Computed values

r²SCAN run on (11-1) ZnTiNb2O8 surface (P2, #3) finished: surface energy = 1.04 J m⁻²
GGA-PBEsol run on Ga2AlN3 (Imm2), (132) surface finished: surface energy = 2.11 J m⁻²
r2SCAN+rVV10 run on La3Pt8Ga3 (C2/m), (100) surface finished: surface energy = 1.38 J m⁻²
r²SCAN run on (110) Mg16InGa7P8N32 surface (Cm, #8) finished: surface energy = 1.48 J m⁻²
r²SCAN run on (0001) Ir2In3 surface (P-3m1, #164) finished: surface energy = 1.12 J m⁻²
r²SCAN run on (0001) Mo7Cr surface (R-3m, #166) finished: surface energy = 3.09 J m⁻²
GGA-PBEsol run on (0001) ScHf surface (P-6m2, #187) finished: surface energy = 1.67 J m⁻²
r²SCAN run on (120) MgIr4B4 surface (P4_2/n, #86) (remark: perhaps lowered by a distortion) finished: surface energy = 1.56 J m⁻²
r2SCAN+rVV10 run on Zn5Te4Se (I-4), (312) surface finished: surface energy = 0.46 J m⁻²
r2SCAN+rVV10 run on (010) CsSmCdSe3 surface (Cmcm, #63) finished: surface energy = 0.31 J m⁻²
r²SCAN run on BeGa2GeN4 (I-42m), (211) surface (remark: may be polar) finished: surface energy = 2.59 J m⁻²
r²SCAN run on (0001) Hf3Zr2Ge3 surface (P6_3/mcm, #193) finished: surface energy = 1.78 J m⁻²
r²SCAN run on CaWO4 (I41/a), (101) surface finished: surface energy = 0.69 J m⁻²
r²SCAN run on (101) Ga2SiSe surface (I-42d, #122) (remark: may be polar) finished: surface energy = 0.85 J m⁻²
r²SCAN run on (11-20) Y4Ti3GeO14 surface (R-3m, #166) finished: surface energy = 1.30 J m⁻²
r2SCAN+rVV10 run on (110) Y5InTe4 surface (I4/m, #87) finished: surface energy = 0.76 J m⁻²
r2SCAN+rVV10 run on (111) pyrochlore La2Ti2O7 surface (Fd-3m, #227) (remark: may be polar) finished: surface energy = 1.35 J m⁻²
r²SCAN run on V3Cr2 (I4/mmm), (001) surface finished: surface energy = 2.45 J m⁻²
r²SCAN run on MgGa2SnAs4 (I-42m), (110) surface finished: surface energy = 0.66 J m⁻²
r²SCAN run on CoPt7 (Fm-3m), (111) surface finished: surface energy = 1.70 J m⁻²
r2SCAN+rVV10 run on Sr2Ga (Pnma), (001) surface finished: surface energy = 0.41 J m⁻²
r²SCAN run on MgZr3Ni8 (R3m), (02-21) surface, no spin finished: surface energy = 2.19 J m⁻²
r²SCAN run on (112) MgCu3Au4 surface (I4/mmm, #139) finished: surface energy = 1.18 J m⁻²
r2SCAN+rVV10 run on (331) half-Heusler LiBeSb surface finished: surface energy = 0.95 J m⁻²
r²SCAN run on (001) K3Ta(O2)4 surface (I-42m, #121) finished: surface energy = 0.37 J m⁻²
r²SCAN run on (010) ZnRuO4 surface (Cmmm, #65) finished: surface energy = 0.68 J m⁻²
r2SCAN+U+rVV10 run on (10-1) LaNi4Sb3O12 surface (P1, #1) finished: surface energy = 1.31 J m⁻²
r²SCAN run on NbNiGe (Pnma), (112) surface, no spin finished: surface energy = 2.05 J m⁻²
r2SCAN+rVV10 run on (001) AgIn2AsTe2 surface (I-4m2, #119) finished: surface energy = 0.32 J m⁻²
r²SCAN run on (11-23) ilmenite AgSbO3 surface finished: surface energy = 0.88 J m⁻²
r²SCAN run on (001) BaPbP surface (P4/nmm, #129) finished: surface energy = 0.36 J m⁻²
r2SCAN+U run on (111) double perovskite Ba2NiMoO6 surface (remark: may be polar) finished: surface energy = 1.55 J m⁻²